SiC in F-43m, antiphase boundary on (110), after sliding sideways from the ideal structure, with 10×10²⁰ free electrons per cm³ | PBEsol on r²SCAN geometries (remark: not checked against measurements) | fault energy per unit area 2023 mJ/m²
indium(III) nitride in P63mc, I2 stacking fault on (0001) | PBEsol on r²SCAN geometries (remark: the same calculation in r2SCAN missed its lab check) | fault energy per unit area 68.8 mJ/m²
zinc telluride in F-43m, intrinsic-type stacking fault on the (111) plane, ε⊥ = −3% (tension positive), energies as enthalpies at the resulting constant normal stress | PBEsol on r²SCAN geometries (remark: not checked against measurements) | fault energy per unit area 32.5 mJ/m²
IrAl in Pm-3m, (110) antiphase boundary, biaxial strain ε∥ = +2% (tensile), shift vector 1/2[1-11], after in-plane sliding from the ideal registry | r²SCAN (remark: this method missed its lab check) | fault energy per unit area 632 mJ/m²
titanium aluminide in P4/mmm, SISF on (111), fault vector 1/6[11-2], 2% in-plane biaxial compressive strain | RPBE on r²SCAN geometries (remark: the same calculation in r2SCAN missed its lab check) | fault energy per unit area 185 mJ/m²
indium(III) arsenide in P63mc, (10-10) IDB* | r²SCAN (remark: not checked against measurements) | fault energy per unit area 152 mJ/m²
gallium(III) phosphide in F-43m, (110) antiphase boundary, after lateral sliding from ideal registry, at +3% strain along the plane normal, accounting for work done against the constant tensile load | LDA on r²SCAN geometries (remark: not checked against measurements) | fault energy per unit area 492 mJ/m²
gallium(III) arsenide in F-43m, (111) coherent twin boundary, rotation twin, p = 2×10²⁰ cm⁻³ | LDA on r²SCAN geometries (remark: not checked against measurements) | fault energy per unit area 23.5 mJ/m²
ruthenium metal in P63/mmc, I1-type BSF on (0001), ε⊥ = −3% (tension positive), energies as enthalpies at the resulting constant normal stress | PBEsol on r²SCAN geometries (remark: not checked against measurements) | fault energy per unit area 437 mJ/m²
aluminum arsenide in F-43m, (112) antiphase boundary, laterally translated relative to the ideal structure, mean value for the two inequivalent boundaries | r²SCAN (remark: not checked against measurements; the two boundaries charge each other, so it depends on their spacing) | fault energy per unit area 1252 mJ/m²
trinickel silicide in Pm-3m, (001) antiphase boundary, displacement vector 1/2[110] | RPBE on r²SCAN geometries (remark: the same calculation in r2SCAN missed its lab check) | fault energy per unit area 549 mJ/m²
cadmium telluride in F-43m, intrinsic-type stacking fault on the (111) plane | PBEsol on r²SCAN geometries | fault energy per unit area 11.8 mJ/m²
silicon in Fd-3m, intrinsic-type stacking fault on the (111) plane, p = 10×10²⁰ cm⁻³ | LDA on r²SCAN geometries (remark: not checked against measurements) | fault energy per unit area 25.9 mJ/m²
ZnO in P63mc, inversion domain boundary of the type IDB* on (10-10), with 10×10²⁰ free electrons per cm³ | HSE06 on r²SCAN geometries (remark: not checked against measurements; the cell has little or no gap) | fault energy per unit area 156 mJ/m²
indium(III) phosphide in F-43m, twinned slab bounded by two (111) twin boundaries three interplanar spacings apart, both interfaces combined | HSE06 on r²SCAN geometries (remark: not checked against measurements) | fault energy per unit area 16.1 mJ/m²
gallium antimonide in F-43m, intrinsic-type stacking fault on the (111) plane, normal strain of +3% across the plane (positive = tensile), σ⊥ held at the resulting value and its work included | LDA on r²SCAN geometries (remark: not checked against measurements) | fault energy per unit area 40.9 mJ/m²
Au in Fm-3m, coherent twin boundary on (111), under 3% tensile strain along the plane's normal, counting the work against that constant stress | LDA on r²SCAN geometries (remark: not checked against measurements) | fault energy per unit area 8.5 mJ/m²
AlN in P63mc, I2 stacking fault on (0001), with 2×10²⁰ free holes per cm³ | HSE06 on r²SCAN geometries (remark: not checked against measurements) | fault energy per unit area 229 mJ/m²
BN in F-43m, antiphase boundary on (112), mean of two inequivalent boundaries | LDA on r²SCAN geometries (remark: not checked against measurements; the two boundaries charge each other, so it depends on their spacing) | fault energy per unit area 7616 mJ/m²
scandium trialuminide in Pm-3m, (001) antiphase boundary, displacement vector 1/2[110] | PBEsol on r²SCAN geometries (remark: the same calculation in r2SCAN missed its lab check) | fault energy per unit area 338 mJ/m²